{"compound": "NiAgZn₄", "system": "slab model of the (100) surface, t_film ≈ 13 Å, surface ∥ parent {001}_tet", "method": "r²SCAN-L", "electron work function [eV]": 3.75}